{"formula": "Rh2Si", "sg": "Pnma", "xc": "DFT-r2SCAN", "heat of formation [eV atom⁻¹]": -0.75}
{"formula": "CsYMnS3", "sg": "Cmcm", "xc": "r2SCAN+rVV10", "heat of formation [eV atom⁻¹]": -1.84}
{"formula": "LaMgIn3", "sg": "I-4m2", "xc": "DFT-r2SCAN", "heat of formation [eV atom⁻¹]": -0.46}
{"formula": "VMn2Fe", "sg": "F-43m", "xc": "DFT-r2SCAN", "heat of formation [eV atom⁻¹]": -0.01}
{"formula": "Pd8SiP2", "sg": "C2/m", "xc": "DFT-r2SCAN", "heat of formation [eV atom⁻¹]": -0.51}
{"formula": "Ti6InSb", "sg": "Pm-3", "xc": "DFT-r2SCAN", "heat of formation [eV atom⁻¹]": -0.32}
{"formula": "Na2YMnO4", "sg": "C2/c", "xc": "r2SCAN+U", "heat of formation [eV atom⁻¹]": -2.52}
{"formula": "La6SnSe5", "sg": "C2/m", "xc": "r2SCAN+rVV10", "heat of formation [eV atom⁻¹]": -2.06}
{"formula": "Mn2Fe3Al4", "sg": "P-3m1", "xc": "DFT-r2SCAN", "heat of formation [eV atom⁻¹]": -0.23}
{"formula": "TiNb3(PO4)6", "sg": "P1", "xc": "r2SCAN+U", "heat of formation [eV atom⁻¹]": -2.75}
{"formula": "Y6CoSe5", "sg": "C2/m", "xc": "DFT-r2SCAN", "heat of formation [eV atom⁻¹]": -1.75}
{"formula": "BaCaLaBiO6", "sg": "P42/nnm", "xc": "DFT-r2SCAN", "heat of formation [eV atom⁻¹]": -2.61}
{"formula": "Rh4ZnIn3", "sg": "P4/mmm", "xc": "DFT-r2SCAN", "heat of formation [eV atom⁻¹]": -0.52}
{"formula": "Ba2PbYbO6", "sg": "P-1", "xc": "DFT-r2SCAN", "heat of formation [eV atom⁻¹]": -2.42}
{"formula": "K2BaFeO4", "sg": "I-4", "xc": "r2SCAN+U", "heat of formation [eV atom⁻¹]": -1.90}
{"formula": "V3CrGa2C2", "sg": "P3m1", "xc": "DFT-r2SCAN", "heat of formation [eV atom⁻¹]": -0.46}
{"formula": "Y3Au2Al7", "sg": "Cmmm", "xc": "DFT-r2SCAN", "heat of formation [eV atom⁻¹]": -0.61}
{"formula": "MgAg5Au5", "sg": "P-1", "xc": "DFT-r2SCAN", "heat of formation [eV atom⁻¹]": -0.09}
{"formula": "Ti3CrAl2", "sg": "Cmmm", "xc": "DFT-r2SCAN", "heat of formation [eV atom⁻¹]": -0.29}
{"formula": "LiSr2TcO6", "sg": "P2_1/c", "xc": "DFT-r2SCAN", "heat of formation [eV atom⁻¹]": -2.39}
{"formula": "Fr2BePo2", "sg": "Ibam", "xc": "r2SCAN+rVV10", "heat of formation [eV atom⁻¹]": -0.74}
{"formula": "Ni9Ga2Ge", "sg": "P4/mmm", "xc": "DFT-r2SCAN", "heat of formation [eV atom⁻¹]": -0.27}
{"formula": "Pt2Cu3Zn4", "sg": "C2/m", "xc": "DFT-r2SCAN", "heat of formation [eV atom⁻¹]": -0.35}
{"formula": "LaCo9Ga4", "sg": "I4/mcm", "xc": "DFT-r2SCAN", "heat of formation [eV atom⁻¹]": -0.18}
{"formula": "MnZn2", "sg": "I4_1/amd", "xc": "DFT-r2SCAN", "heat of formation [eV atom⁻¹]": -0.09}
{"formula": "La2CoRhN", "sg": "P4/mmm", "xc": "DFT-r2SCAN", "heat of formation [eV atom⁻¹]": -0.77}
{"formula": "CrAsS", "sg": "Pca2_1", "xc": "DFT-r2SCAN", "heat of formation [eV atom⁻¹]": -0.62}
{"formula": "Ag2CoI4", "sg": "I-42m", "xc": "r2SCAN+U+rVV10", "heat of formation [eV atom⁻¹]": -0.26}
{"formula": "HfFe4Cu", "sg": "F-43m", "xc": "DFT-r2SCAN", "heat of formation [eV atom⁻¹]": 0.00}
{"formula": "C15H16N2O3S", "sg": "P-1", "xc": "r2SCAN+rVV10", "heat of formation [eV atom⁻¹]": -0.20}
{"formula": "Na2FeH2F8", "sg": "C2/m", "xc": "r2SCAN+U", "heat of formation [eV atom⁻¹]": -2.32}
{"formula": "Zr2Ti4Zn3N3", "sg": "C2/c", "xc": "DFT-r2SCAN", "heat of formation [eV atom⁻¹]": -1.20}